First-principles data

## La2Rh4Ge3Sb [P-4m2, tetragonal]
r²SCAN results
volume: 19.4 Å³ per atom

## BaCa2O3 [P-3m1, trigonal]
GW (G₀W₀@r2SCAN) results
computed Eg (direct): 4.80 eV
QP renormalization factor Z_VBM: 0.76
Z(CBM): 0.84
computed SOC-corrected band gap: 4.57 eV
computed direct band gap with SOC: 4.78 eV

## Li2CeUS4 [P2/m, monoclinic]
r²SCAN results
volume: 22.1 Å³ per atom

## KNpO2(CO3) [P63/mmc]
r2SCAN+U results
average atomic basin volume of potassium from Bader analysis: 19.1 Å^3
average atomic basin volume of neptunium from Bader analysis: 15.7 Å^3
average atomic basin volume of carbon from Bader analysis: 3.0 Å^3
average atomic basin volume of oxygen from Bader analysis: 15.1 Å^3

## BaCaF [P4/nmm, tetragonal]
r2SCAN+rVV10 results
computed VBM–CBM gap: 0.00 eV

## Ba3Pd2P2 [Immm, orthorhombic]
r2SCAN+rVV10 results
average atomic basin volume of barium from Bader analysis: 27.9 Å^3
average atomic basin volume of palladium from Bader analysis: 24.2 Å^3
average atomic basin volume of phosphorus from Bader analysis: 29.6 Å^3

## Yb2Cu4As3 [P-62m, hexagonal]
r²SCAN results
CIELAB lightness L*: 71
CIELAB a* (+ red, − green): -3
CIELAB b* (+ yellow, − blue): -5
chroma C*: 6

## Li6CuF8 [I4/mmm, tetragonal]
r2SCAN+U results
enthalpy of formation: -2.88 eV per atom

## Cu2Ga3 [C2/c, monoclinic]
r²SCAN results
volume: 14.9 Å³ per atom

## MoNiP [P-62m]
r²SCAN results
Fermi-level DOS projected onto Mo 4d orbitals (per eV per Mo atom): 1.38
Fermi-level DOS projected onto Ni 3d orbitals (per eV per Ni atom): 0.68
Fermi-level DOS projected onto P 3p orbitals (per eV per P atom): 0.16

## Tl3Co2PaO6 [C2/m, monoclinic]
r2SCAN+U shifted to the HSE06 gap results
long-wavelength limit of the optical refractive index n∞: 2.83
electronic dielectric constant: 8.01
refractive index at a wavelength of 589 nm: 3.39
optical birefringence (λ → ∞): 0.294
birefringence Δn at 589 nm: 0.627
direct absorption onset at α = 1 μm⁻¹: 1.69 eV

## LiTl2Pu3O12 [C2/m]
r2SCAN+U results
net magnetic moment μ: 0.06 μB/atom